Calculated properties

NiPt$_{3}$Al (Cmcm)
functional: DFT (r2SCAN)
magnitude of the Ni spin magnetic moment with spin-orbit coupling: 0.81 μ_B
magnitude of the Pt spin magnetic moment with spin-orbit coupling: 0.12 μ_B
total spin moment (SOC included): 1.07 μB per formula unit